At the r²SCAN with a full core hole level, an O atom (neighbours Zn at 1.95 Å (which has 4 O), Ga at 1.97 Å (4 O), Zn at 2.02 Å (4 O), Zn at 2.18 Å (5 O)) in a-InGaZnO4 model prepared by cooling at 3 K/ps (defect-free quenched configuration #2, spectral broadening 1 eV, measured ZnO peak used as the energy calibration standard) (remark: not checked against measurements; a learned potential made the glass) shows an O K-edge XAS peak cross-section (1st of 3 peaks) of 1.15 Mb, an O K-edge absorption cross section at the 2nd of 3 peaks of 1.09 Mb and an O K-edge absorption cross section at the 3rd of 3 peaks of 0.34 Mb.